First-principles data

compound	space group	functional	result
WIrGe	No. 216	PET-MAD-S 1.6 (machine-learned potential)	G_Hill 40.44 GPa; modulus of elasticity (Hill average) 113.9 GPa; elastic modulus C11 241.1 GPa; elastic modulus C12 191.5 GPa; elastic modulus C44 56.14 GPa; polycrystalline Poisson's ratio ν (Hill average) 0.409
CaIr2O6	No. 162	MACE-MPA-0 (machine-learned potential)	G_Hill 31.22 GPa; modulus of elasticity (Hill average) 83.91 GPa; elastic modulus C11 167.2 GPa; elastic modulus C12 97.87 GPa; elastic modulus C13 59.77 GPa; elastic modulus C33 94.28 GPa
K2Li2ZrTe4	No. 21	PET-OMat-S+D3(BJ) (machine-learned potential)	G_Hill 8.86 GPa; modulus of elasticity (Hill average) 22.50 GPa; polycrystalline Poisson's ratio ν (Hill average) 0.271; longitudinal wave velocity of the polycrystalline aggregate 2.657 km/s; polycrystalline shear wave velocity 1.490 km/s; elastic Debye temperature θD 155.4 K
Sn3NO4F3	No. 146	SevenNet-0 (machine-learned potential)	G_Hill 6.72 GPa; modulus of elasticity (Hill average) 17.12 GPa; elastic modulus C11 26.33 GPa; elastic modulus C12 10.65 GPa; elastic modulus C13 4.96 GPa; elastic modulus C33 21.49 GPa